Simulation summary

HgSrF4 in P4/mmm | LDA (remark: doubtful: the cell and its end members may not have kept one structure) | mixing enthalpy with respect to Fm-3m SrF2 and Fm-3m HgF2 -0.270 meV/atom